Relaxed structures from a DFT study of these cases:
- a Ga vacancy with added H near the interface of Al2SiO5 on GaN(0001)
- a Ga vacancy near the interface of Al2SiO5 on GaN(0001)

They can include metastable forms and reference structures, such as a clean host or a free molecule. Learned potentials proposed many of the starting structures, and made any amorphous part.

A periodic cell (Al30Ga74H5N75O76Si15, net moment 2 μB), relaxed in r2SCAN:
275
Lattice="11.4785 0 0 -0.4415 11.47 0 0.5053 -0.5656 23.5528" pbc="T T T"
N 3.592 0.925 0.026
N 7.243 8.61 0.036
N 0.999 10.137 0.035
N 0.474 1.664 0.058
N 2.7 3.964 0.08
N 8.081 5.554 0.07
N 10.287 7.847 0.057
N 9.388 10.874 0.074
Ga 8.463 0.726 0.498
Ga 5.388 1.496 0.496
Ga 7.576 3.734 0.544
Ga 3.642 7.536 0.532
Ga 10.692 3.004 0.648
Ga 4.511 4.517 0.575
Ga 1.421 5.295 0.626
Ga 9.882 6.006 0.605
Ga 6.702 6.829 0.615
Ga 5.852 9.836 0.556
Ga 2.822 10.556 0.588
Ga 2.249 2.193 0.688
Ga 0.589 8.333 0.652
Ga 8.942 9.083 0.716
Ga -0.325 11.38 0.717
N 8.477 0.688 2.479
N 5.401 1.448 2.475
N 7.604 3.739 2.508
N 4.515 4.499 2.543
N 3.62 7.564 2.526
N 5.852 9.886 2.519
N 2.299 2.193 2.612
N 10.696 2.98 2.593
N 1.432 5.295 2.575
N 9.835 6.04 2.562
N 6.731 6.812 2.572
N 0.567 8.335 2.585
N 8.956 9.101 2.632
N 2.762 10.621 2.551
N -0.338 11.379 2.635
Ga 6.719 0.191 3.168
Ga 3.651 0.927 3.198
Ga 8.916 2.469 3.172
Ga 5.838 3.232 3.159
Ga 2.757 3.999 3.193
Ga 11.149 4.768 3.213
Ga 8.055 5.524 3.167
Ga 4.951 6.289 3.155
Ga 1.888 7.061 3.225
Ga 10.28 7.816 3.229
Ga 7.162 8.599 3.191
Ga 4.086 9.343 3.168
Ga 1.012 10.115 3.237
Ga 9.357 10.899 3.224
Ga 0.537 1.702 3.251
N 6.725 0.188 5.131
N 8.931 2.464 5.13
N 5.841 3.237 5.114
N 2.748 3.994 5.146
N 8.057 5.519 5.122
N 4.954 6.293 5.114
N 7.163 8.604 5.14
N 4.082 9.354 5.13
N 3.639 0.934 5.158
N 0.547 1.696 5.198
N 11.149 4.759 5.16
N 1.873 7.059 5.168
N 10.274 7.829 5.179
N 0.998 10.119 5.187
N 9.373 10.891 5.17
Ga 6.709 6.8 5.725
Ga 11.583 -0.09 5.83
Ga 8.489 0.691 5.791
Ga 5.399 1.468 5.781
Ga 2.322 2.218 5.816
Ga 10.694 2.977 5.786
Ga 7.601 3.737 5.76
Ga 4.518 4.524 5.787
Ga 1.44 5.271 5.794
Ga 9.82 6.034 5.774
Ga 3.658 7.56 5.776
Ga 0.567 8.337 5.829
Ga 8.928 9.099 5.791
Ga 5.834 9.871 5.782
Ga 2.767 10.618 5.82
N 6.901 6.857 7.629
N 8.505 0.686 7.744
N 5.393 1.471 7.732
N 10.7 2.973 7.74
N 7.61 3.725 7.718
N 4.485 4.433 7.685
N 1.433 5.272 7.746
N 9.842 6.031 7.72
N 3.535 7.676 7.678
N 8.937 9.101 7.749
N 5.831 9.882 7.742
N 11.574 -0.098 7.797
N 2.305 2.208 7.787
N 0.568 8.354 7.786
N 2.757 10.621 7.79
Ga 6.722 0.208 8.346
Ga 8.063 5.506 8.314
Ga 3.649 0.935 8.408
Ga 0.529 1.696 8.395
Ga 8.941 2.47 8.374
Ga 5.822 3.284 8.366
Ga 2.773 4.028 8.396
Ga 11.16 4.751 8.362
Ga 1.891 7.036 8.406
Ga 10.271 7.819 8.362
Ga 7.15 8.609 8.372
Ga 4.093 9.334 8.443
Ga 9.357 10.872 8.427
Ga 0.999 10.134 8.471
H 4.821 6.206 9.464
N 8.071 5.543 10.237
N 6.713 0.225 10.271
N 8.948 2.489 10.339
N 5.814 3.265 10.319
N 11.168 4.753 10.316
N 1.894 7.052 10.339
N 10.3 7.81 10.301
N 7.139 8.571 10.306
N 3.639 0.916 10.384
N 0.5 1.689 10.362
N 2.738 4.004 10.373
N 4.072 9.3 10.393
N 9.309 10.855 10.409
N 4.919 6.255 10.483
N 0.979 10.168 10.491
Ga 5.405 1.463 10.938
Ga 2.284 2.202 10.886
Ga 7.596 3.79 10.859
Ga 9.831 6.037 10.857
Ga 6.73 6.78 10.885
Ga 0.572 8.322 10.947
Ga 5.843 9.887 10.909
Ga 8.44 0.713 10.967
Ga 10.698 3.003 10.982
Ga 1.432 5.296 10.975
Ga 8.91 9.018 11.01
Ga 11.487 -0.067 11.053
Ga 4.489 4.468 11.077
Ga 2.813 10.597 11.119
Ga 3.609 7.551 11.158
H 9.014 8.653 12.49
O 6.006 10.36 12.616
O 7.566 3.833 12.707
O 9.788 5.675 12.705
O 6.834 6.41 12.675
O 8.347 1.087 12.837
O 5.449 1.817 12.8
O 2.231 2.087 12.751
O 0.935 8.18 12.758
O 11.085 0.37 12.909
O 11.097 3.156 12.89
O 4.149 4.156 12.937
O 1.186 5.45 12.878
O 3.557 7.101 12.932
O 3.3 10.42 12.886
Al 7.106 2.261 13.413
Al 0.613 1.777 13.519
Al 11.134 4.831 13.496
Al 8.185 5.432 13.509
Al 3.86 2.232 13.613
Al 2.149 6.646 13.821
Al 9.503 0.183 13.89
O 8.134 10.094 14.018
Si 6.447 10.084 14.103
Si 0.541 8.82 14.188
Al 6.344 7.046 14.282
O 1.327 10.203 14.445
Si 2.868 10.784 14.381
Si 4.277 4.755 14.47
O 10.485 8.889 14.491
O 3.457 0.882 14.646
O 8.12 7.036 14.62
O 5.935 8.653 14.626
O 8.751 4.478 14.88
O 5.561 5.596 14.851
Al 8.826 8.633 14.857
O 7.101 2.405 15.083
O 2.95 5.507 15.121
O 1.146 7.541 15.091
O 6.471 -0.275 15.166
O 0.786 1.732 15.193
O 4.086 3.242 15.152
O 11.191 5.245 15.273
O 9.726 0.754 15.47
O 3.548 10.27 15.846
Si 9.758 4.755 16.035
Al 0.088 6.756 16.445
O 8.614 9.232 16.429
Al 1.058 0.824 16.574
Si 6.666 2.442 16.578
Al 5.607 -0.37 16.655
O 5.3 1.524 16.849
Al 3.621 2.405 16.768
O 10.102 3.366 16.857
O 0.752 10.578 16.877
Al 9.488 1.375 17.013
O 1.773 3.514 16.98
Al 2.776 5.05 16.986
O 9.69 6.114 16.96
O 6.603 3.898 17.22
O 2.682 0.979 17.305
O 1.456 6.186 17.429
O 11.147 8.151 17.413
Al 2.65 10.638 17.394
O 7.77 1.609 17.523
Al 11.711 3.243 17.706
O 3.886 6.615 17.697
O 6.705 6.791 17.73
O 4.006 3.892 17.763
Si 8.137 9.707 17.84
O 6.524 10.137 17.761
O 11.306 1.393 17.884
Si 0.382 9.427 17.978
O 9.359 -0.275 18.238
Al 8.425 6.741 18.232
O 2.017 9.061 18.198
O 4.203 10.811 18.218
Si 5.317 6.906 18.524
Al 2.407 7.332 18.454
Al 5.564 4.088 18.599
O 8.433 8.45 18.834
O 11.312 4.11 19.16
Al 5.436 10.071 19.221
O 11.236 10.199 19.215
Al 10.744 0.155 19.256
O 8.817 5.31 19.272
O 4.961 8.311 19.279
Al 7.541 1.726 19.383
O 9.165 2.541 19.433
O 6.203 2.818 19.636
O 5.384 5.591 19.551
Si 9.754 4.089 19.659
O 7.087 0.081 19.961
O 2.066 6.962 20.057
O 10.682 0.902 20.907
O 5.353 10.026 21.084
O 1.747 -0.372 21.295
O 7.67 1.972 21.338
O 1.418 2.565 21.3
O 10.117 3.809 21.287
O 2.33 4.724 21.303
O 9.391 7.304 21.291
O 6.36 7.497 21.339
O 8.046 9.861 21.337
O 4.612 2.61 21.41
O 0.238 8.645 21.447
O 2.933 9.046 21.355
Al 9.438 2.138 21.544
Si 6.244 2.932 21.511
O 6.703 4.475 21.495
Al 5.676 5.874 21.503
O 0.274 6.017 21.463
Si 2.428 6.351 21.496
O 4.058 6.679 21.5
Al 4.612 8.437 21.524
Si 6.758 10.806 21.477
Al 0.461 4.23 21.564
Al 7.935 8.143 21.686
Al 0.834 0.989 21.756
Al 3.052 3.202 21.787
Si 1.524 9.591 21.811
Si 10.876 7.314 21.852
H 4.048 0.361 22.558
H 8.55 5.001 22.602
H 9.898 10.233 22.607
N 7.183 -0.339 23.251
N 9.471 1.932 23.433
N 6.319 2.691 23.412
N 2.318 6.522 23.365
N 11.696 4.167 23.507
N 5.48 5.717 23.524
N 4.634 8.739 23.489

A periodic cell (Al30Ga74H5N75O76Si15, charge -1, net moment 1 μB), relaxed in r2SCAN:
275
Lattice="11.4785 0 0 -0.4415 11.47 0 0.5053 -0.5656 23.5528" pbc="T T T"
N 3.595 0.924 0.024
N 7.247 8.61 0.029
N 1.004 10.136 0.034
N 0.477 1.664 0.055
N 2.703 3.964 0.081
N 8.086 5.554 0.064
N 10.292 7.848 0.055
N 9.391 10.874 0.068
Ga 8.467 0.726 0.498
Ga 5.392 1.495 0.496
Ga 7.581 3.735 0.543
Ga 3.647 7.535 0.538
Ga 10.695 3.004 0.649
Ga 4.516 4.517 0.579
Ga 1.425 5.296 0.631
Ga 9.885 6.006 0.609
Ga 6.707 6.829 0.615
Ga 5.856 9.833 0.557
Ga 2.827 10.554 0.592
Ga 2.252 2.192 0.688
Ga 0.593 8.332 0.657
Ga 8.945 9.083 0.716
Ga -0.322 11.38 0.718
N 8.482 0.688 2.475
N 5.406 1.445 2.471
N 7.611 3.739 2.501
N 4.521 4.499 2.543
N 3.627 7.563 2.527
N 5.856 9.884 2.515
N 2.303 2.192 2.609
N 10.702 2.981 2.59
N 1.437 5.297 2.576
N 9.84 6.04 2.559
N 6.737 6.812 2.563
N 0.573 8.333 2.586
N 8.961 9.101 2.626
N 2.767 10.619 2.55
N -0.334 11.379 2.632
Ga 6.726 0.187 3.17
Ga 3.656 0.926 3.2
Ga 8.921 2.469 3.176
Ga 5.847 3.228 3.156
Ga 2.76 3.999 3.192
Ga 11.152 4.769 3.22
Ga 8.058 5.526 3.176
Ga 4.963 6.291 3.166
Ga 1.895 7.063 3.236
Ga 10.283 7.816 3.236
Ga 7.167 8.596 3.2
Ga 4.092 9.342 3.177
Ga 1.015 10.114 3.242
Ga 9.361 10.896 3.228
Ga 0.54 1.701 3.255
N 6.731 0.186 5.127
N 8.938 2.462 5.127
N 5.851 3.23 5.105
N 2.753 3.993 5.142
N 8.067 5.515 5.112
N 4.967 6.295 5.116
N 7.168 8.608 5.13
N 4.083 9.352 5.135
N 3.644 0.933 5.156
N 0.553 1.696 5.196
N 11.16 4.76 5.16
N 1.884 7.064 5.177
N 10.279 7.828 5.177
N 1.001 10.12 5.186
N 9.378 10.891 5.168
Ga 4.533 4.527 5.743
Ga 11.585 -0.091 5.836
Ga 8.495 0.69 5.796
Ga 5.407 1.462 5.784
Ga 2.326 2.216 5.819
Ga 10.7 2.979 5.792
Ga 7.612 3.744 5.766
Ga 1.447 5.274 5.804
Ga 9.82 6.034 5.789
Ga 6.737 6.806 5.799
Ga 3.669 7.562 5.782
Ga 0.567 8.338 5.837
Ga 8.927 9.096 5.806
Ga 5.845 9.864 5.791
Ga 2.77 10.618 5.826
N 8.51 0.691 7.743
N 5.398 1.459 7.728
N 10.71 2.975 7.741
N 7.62 3.731 7.713
N 4.461 4.31 7.651
N 9.858 6.026 7.723
N 6.809 6.828 7.657
N 3.618 7.602 7.721
N 8.951 9.112 7.749
N 5.838 9.871 7.739
N 11.581 -0.095 7.797
N 2.309 2.201 7.785
N 1.449 5.276 7.75
N 0.585 8.351 7.787
N 2.76 10.614 7.787
H 4.339 6.963 8.082
Ga 6.732 0.188 8.349
Ga 8.022 5.564 8.295
Ga 3.654 0.925 8.412
Ga 0.529 1.693 8.401
Ga 8.945 2.48 8.376
Ga 5.864 3.254 8.386
Ga 2.741 4.012 8.43
Ga 11.159 4.761 8.367
Ga 1.897 7.047 8.424
Ga 10.272 7.82 8.358
Ga 7.151 8.532 8.351
Ga 4.096 9.339 8.447
Ga 9.358 10.866 8.428
Ga 1 10.133 8.477
N 8.071 5.54 10.226
N 6.713 0.218 10.272
N 8.949 2.489 10.338
N 5.816 3.25 10.319
N 11.17 4.753 10.321
N 1.887 7.057 10.349
N 10.299 7.809 10.296
N 7.145 8.559 10.3
N 3.639 0.911 10.382
N 0.5 1.685 10.366
N 2.727 3.989 10.38
N 4.069 9.298 10.39
N 9.308 10.855 10.406
N 4.891 6.244 10.475
N 0.979 10.167 10.492
Ga 7.594 3.801 10.85
Ga 9.815 6.037 10.845
Ga 6.652 6.746 10.827
Ga 5.405 1.459 10.941
Ga 2.286 2.193 10.894
Ga 5.852 9.864 10.896
Ga 11.482 -0.073 11.049
Ga 8.439 0.711 10.959
Ga 10.698 3.005 10.977
Ga 4.502 4.526 11.036
Ga 1.437 5.301 10.975
Ga 0.567 8.319 10.951
Ga 8.897 9.004 11.002
Ga 3.656 7.498 11.143
Ga 2.82 10.585 11.114
H 9.072 8.702 12.492
O 5.998 10.344 12.609
O 7.57 3.834 12.702
O 9.8 5.678 12.704
O 6.894 6.444 12.657
O 8.342 1.086 12.835
O 5.45 1.812 12.807
O 2.227 2.066 12.759
O 0.893 8.193 12.769
O 11.08 0.366 12.911
O 11.1 3.156 12.893
O 4.122 4.135 12.939
O 1.193 5.457 12.885
O 3.298 10.482 12.889
O 3.533 7.169 12.965
Al 7.106 2.267 13.405
Al 0.607 1.771 13.516
Al 11.142 4.834 13.486
Al 8.192 5.443 13.49
Al 3.861 2.253 13.608
Al 2.142 6.662 13.828
Al 9.496 0.178 13.882
O 8.125 10.095 14.023
Si 6.438 10.079 14.097
Al 6.35 7.05 14.244
Si 0.531 8.837 14.199
Si 2.864 10.815 14.385
Si 4.269 4.762 14.453
O 10.483 8.921 14.539
O 1.329 10.217 14.451
O 8.125 7.039 14.638
O 5.941 8.65 14.636
O 3.455 0.913 14.678
O 5.554 5.607 14.821
O 8.736 4.485 14.877
Al 8.818 8.638 14.86
O 7.104 2.399 15.082
O 2.943 5.508 15.125
O 1.134 7.553 15.103
O 6.461 -0.28 15.163
O 0.77 1.722 15.194
O 4.096 3.255 15.163
O 11.185 5.244 15.271
O 9.717 0.746 15.467
O 3.542 10.283 15.85
Si 9.749 4.758 16.023
Al 0.083 6.756 16.445
O 8.61 9.229 16.439
Al 5.598 -0.375 16.65
Al 1.05 0.813 16.571
Si 6.659 2.44 16.573
Al 3.616 2.391 16.746
O 10.089 3.363 16.846
O 5.298 1.516 16.851
O 0.744 10.568 16.883
Al 9.482 1.384 17
O 1.762 3.508 16.959
Al 2.77 5.038 16.97
O 9.688 6.109 16.963
O 6.586 3.894 17.218
O 2.671 0.974 17.314
O 1.454 6.178 17.426
O 11.145 8.136 17.443
Al 2.644 10.635 17.397
O 7.767 1.614 17.524
Al 11.703 3.24 17.685
O 3.885 6.612 17.699
O 6.704 6.785 17.741
O 3.987 3.875 17.769
Si 8.132 9.706 17.846
O 6.519 10.135 17.766
O 11.297 1.391 17.878
Si 0.378 9.421 17.988
O 9.35 -0.276 18.246
Al 8.425 6.741 18.229
O 2.015 9.056 18.204
O 4.197 10.806 18.222
Al 2.403 7.323 18.45
Si 5.314 6.9 18.527
Al 5.547 4.077 18.597
O 8.426 8.448 18.842
O 11.31 4.108 19.139
Al 5.431 10.067 19.221
O 11.233 10.203 19.221
Al 10.739 0.158 19.251
O 8.819 5.312 19.276
O 4.959 8.306 19.284
Al 7.54 1.727 19.379
O 9.164 2.543 19.435
O 6.202 2.817 19.637
O 5.376 5.582 19.553
Si 9.759 4.09 19.653
O 7.082 0.085 19.963
O 2.068 6.959 20.056
O 10.685 0.904 20.903
O 5.354 10.023 21.083
O 1.751 -0.373 21.296
O 7.673 1.974 21.337
O 1.421 2.565 21.3
O 10.128 3.809 21.28
O 2.333 4.724 21.305
O 9.397 7.307 21.289
O 6.364 7.492 21.335
O 8.046 9.862 21.332
O 4.614 2.61 21.41
O 0.244 8.643 21.444
O 2.936 9.045 21.353
Al 9.442 2.14 21.539
Si 6.247 2.932 21.511
O 6.707 4.475 21.493
Al 5.678 5.871 21.503
O 0.274 6.015 21.46
Si 2.432 6.351 21.496
O 4.061 6.678 21.498
Al 4.615 8.434 21.522
Si 6.758 10.806 21.476
Al 0.465 4.23 21.573
Al 7.938 8.143 21.681
Al 0.836 0.988 21.755
Al 3.054 3.202 21.79
Si 1.528 9.591 21.813
Si 10.88 7.313 21.852
H 4.05 0.358 22.556
H 8.556 5.002 22.596
H 9.902 10.234 22.602
N 7.186 -0.339 23.247
N 9.477 1.933 23.428
N 6.322 2.691 23.41
N 2.321 6.522 23.364
N 11.701 4.168 23.508
N 5.483 5.716 23.52
N 4.637 8.737 23.486

A periodic cell (Al30Ga74H5N75O76Si15, charge +2), relaxed in r2SCAN:
275
Lattice="11.4785 0 0 -0.4415 11.47 0 0.5053 -0.5656 23.5528" pbc="T T T"
N 3.598 0.936 0.028
N 0.477 1.674 0.049
N 7.249 8.624 0.048
N 1.01 10.148 0.033
N 2.706 3.973 0.08
N 8.082 5.567 0.074
N 10.29 7.856 0.055
N 9.393 10.886 0.079
Ga 8.463 0.732 0.497
Ga 5.394 1.501 0.495
Ga 7.581 3.749 0.546
Ga 3.656 7.546 0.533
Ga 10.693 3.012 0.637
Ga 4.517 4.528 0.573
Ga 1.423 5.302 0.616
Ga 9.886 6.016 0.597
Ga 6.712 6.845 0.621
Ga 0.594 8.345 0.639
Ga 5.862 9.855 0.56
Ga 2.828 10.57 0.586
Ga 2.252 2.203 0.682
Ga 8.952 9.095 0.719
Ga -0.317 11.392 0.71
N 8.481 0.716 2.483
N 5.408 1.473 2.482
N 7.61 3.769 2.515
N 4.524 4.526 2.545
N 3.632 7.587 2.527
N 5.862 9.913 2.528
N 2.307 2.214 2.612
N 10.701 3.002 2.589
N 1.437 5.319 2.568
N 9.837 6.062 2.561
N 6.738 6.841 2.579
N 0.579 8.358 2.58
N 8.963 9.127 2.64
N 2.774 10.646 2.555
N -0.328 11.404 2.633
Ga 6.726 0.22 3.168
Ga 3.66 0.953 3.197
Ga 0.543 1.73 3.241
Ga 8.921 2.498 3.168
Ga 5.846 3.259 3.155
Ga 2.762 4.024 3.175
Ga 11.153 4.792 3.198
Ga 8.058 5.555 3.174
Ga 4.966 6.315 3.159
Ga 1.9 7.083 3.215
Ga 10.29 7.838 3.211
Ga 7.168 8.624 3.198
Ga 4.097 9.367 3.163
Ga 1.022 10.141 3.224
Ga 9.365 10.93 3.21
N 6.732 0.241 5.142
N 8.935 2.512 5.137
N 5.85 3.28 5.12
N 2.755 4.029 5.132
N 8.059 5.567 5.138
N 4.967 6.335 5.121
N 4.091 9.393 5.132
N 3.652 0.972 5.173
N 0.557 1.743 5.196
N 11.151 4.798 5.152
N 1.886 7.092 5.166
N 10.287 7.863 5.165
N 7.169 8.647 5.157
N 1.013 10.162 5.183
N 9.383 10.944 5.162
Ga 11.596 -0.043 5.805
Ga 8.499 0.741 5.784
Ga 5.407 1.519 5.788
Ga 2.33 2.261 5.805
Ga 10.7 3.022 5.778
Ga 7.608 3.787 5.761
Ga 4.517 4.566 5.772
Ga 1.442 5.299 5.766
Ga 9.829 6.076 5.763
Ga 6.716 6.846 5.794
Ga 3.67 7.601 5.793
Ga 0.575 8.379 5.795
Ga 8.952 9.147 5.754
Ga 5.838 9.925 5.768
Ga 2.781 10.654 5.818
N 10.707 3.031 7.745
N 7.617 3.796 7.738
N 4.468 4.449 7.663
N 1.436 5.301 7.728
N 9.867 6.079 7.722
N 6.873 6.912 7.695
N 3.563 7.697 7.687
N 9.001 9.179 7.711
N 5.834 9.957 7.746
N 11.599 -0.035 7.78
N 8.514 0.756 7.755
N 5.406 1.546 7.763
N 2.315 2.257 7.793
N 0.576 8.405 7.759
N 2.783 10.663 7.808
Ga 7.202 8.675 8.245
Ga 6.737 0.275 8.338
Ga 8.074 5.59 8.287
Ga 1.903 7.075 8.307
Ga 10.287 7.865 8.333
Ga 3.659 0.992 8.393
Ga 0.538 1.755 8.38
Ga 8.95 2.546 8.369
Ga 5.829 3.383 8.376
Ga 2.79 4.085 8.395
Ga 11.173 4.803 8.364
Ga 4.111 9.325 8.447
Ga 1.008 10.182 8.427
Ga 9.384 10.94 8.389
N 7.202 8.714 10.19
N 6.738 0.341 10.319
N 5.8 3.412 10.348
N 11.193 4.829 10.341
N 8.081 5.639 10.272
N 1.847 7.079 10.259
N 10.331 7.861 10.284
N 3.64 1.007 10.394
N 0.51 1.764 10.352
N 8.956 2.601 10.356
N 2.788 4.106 10.392
N 4.114 9.411 10.423
N 9.329 10.937 10.377
H 2.803 7.341 10.495
N 0.98 10.232 10.465
Ga 6.735 6.94 10.568
Ga 5.928 10.01 10.779
Ga 8.497 0.819 10.934
Ga 5.396 1.594 10.907
Ga 2.281 2.298 10.89
Ga 7.592 3.885 10.865
Ga 9.856 6.108 10.898
Ga 0.586 8.396 10.927
Ga 8.956 9.094 10.944
Ga 11.497 0.006 11.031
Ga 10.722 3.075 10.989
Ga 1.458 5.346 10.995
Ga 2.79 10.687 11.018
Ga 4.49 4.604 11.2
N 5.021 6.513 11.314
Ga 4.163 8.424 12.168
O 6.122 6.581 12.417
H 8.982 8.676 12.411
O 5.757 9.575 12.608
O 2.183 2.091 12.739
O 7.494 3.906 12.74
O 9.833 5.629 12.748
O 0.947 8.125 12.708
O 8.277 1.08 12.81
O 5.431 1.804 12.786
O 3.188 10.041 12.842
O 11.028 0.378 12.889
O 11.125 3.177 12.9
O 1.322 5.477 12.927
O 4.078 4.092 13.014
Al 7.064 2.268 13.412
Al 0.581 1.755 13.533
Al 11.246 4.838 13.511
Al 3.806 2.123 13.595
Al 8.28 5.289 13.611
O 3.771 7.316 13.577
Al 9.428 0.148 13.847
O 8.002 10.043 13.896
Al 2.256 6.564 14.043
Si 0.438 8.677 14.134
Si 6.349 9.893 14.119
O 7.841 6.923 14.18
Al 5.957 6.952 14.213
O 3.414 0.653 14.402
O 10.361 8.62 14.359
O 1.186 10.087 14.411
Si 2.755 10.568 14.354
Si 4.255 4.559 14.577
Al 8.664 8.482 14.676
O 5.571 5.389 14.867
O 6.003 8.537 14.901
O 6.281 -0.341 14.968
O 8.759 4.397 14.987
O 7.101 2.332 15.08
O 1.092 7.465 15.097
O 0.792 1.685 15.202
O 4.033 3.038 15.187
O 2.959 5.352 15.247
O 11.232 5.166 15.291
O 9.678 0.685 15.428
O 3.464 10.12 15.798
Si 9.828 4.666 16.086
O 8.545 9.07 16.273
Al 11.541 6.712 16.494
Al 1.082 0.793 16.592
Si 6.703 2.387 16.59
Al 5.17 11.036 16.592
O 5.343 1.451 16.847
Al 3.665 2.351 16.881
O 10.156 3.296 16.908
O 9.712 6.069 16.942
O 0.751 10.543 16.884
Al 9.517 1.264 17.002
O 1.794 3.429 17.121
Al 2.767 4.984 17.113
O 6.627 3.845 17.214
O 2.733 0.9 17.254
O 11.12 8.138 17.393
Al 2.652 10.549 17.372
O 7.816 1.567 17.522
O 1.441 6.147 17.467
O 6.546 10.134 17.635
O 3.874 6.558 17.733
O 6.708 6.711 17.686
Si 8.144 9.63 17.694
Al 11.721 3.163 17.821
O 4.058 3.853 17.797
O 11.319 1.32 17.909
Si 0.374 9.391 17.985
O 9.417 -0.378 18.109
O 4.224 10.732 18.144
Al 8.418 6.696 18.218
O 2.007 9.011 18.197
Si 5.338 6.875 18.51
Al 2.405 7.301 18.486
Al 5.627 4.081 18.617
O 8.43 8.421 18.734
O 11.308 4.081 19.232
O 5.025 8.302 19.215
Al 5.491 10.053 19.168
O 11.237 10.136 19.237
Al 10.72 0.067 19.268
O 8.812 5.28 19.259
Al 7.543 1.697 19.384
O 9.153 2.519 19.47
O 6.212 2.786 19.636
O 5.421 5.581 19.558
Si 9.735 4.067 19.703
O 7.129 0.026 19.888
O 2.057 6.959 20.087
O 10.666 0.864 20.899
O 5.367 10.027 21.047
O 1.75 -0.373 21.284
O 7.639 1.892 21.347
O 1.411 2.565 21.288
O 10.079 3.792 21.324
O 2.334 4.727 21.307
O 9.388 7.329 21.276
O 6.371 7.505 21.342
O 8.062 9.87 21.33
O 4.609 2.597 21.41
O 0.224 5.998 21.45
O 2.95 9.051 21.353
Al 9.42 2.107 21.546
Si 6.239 2.909 21.526
O 6.711 4.451 21.49
Al 5.704 5.872 21.508
Si 2.464 6.349 21.511
O 4.085 6.685 21.489
Al 4.628 8.452 21.545
O 0.256 8.636 21.453
Si 6.768 10.81 21.455
Al 0.446 4.229 21.551
Al 0.831 0.985 21.744
Al 7.94 8.156 21.706
Al 3.048 3.199 21.786
Si 10.872 7.314 21.844
Si 1.536 9.592 21.806
H 4.055 0.374 22.56
H 8.551 5.008 22.606
H 9.902 10.244 22.613
N 7.183 -0.34 23.243
N 9.466 1.935 23.437
N 6.323 2.696 23.418
N 2.329 6.53 23.361
N 11.699 4.174 23.505
N 5.494 5.726 23.522
N 4.644 8.751 23.497
